DFT results

[GGA-PBE] SrRe2O8 (strontium perrhenate) (space group No. 87): magnetic moment per atom = 0.00 μB per atom
[r2SCAN+rVV10] La5C2I9 (space group No. 2): magnetic moment per atom = 0.00 μB per atom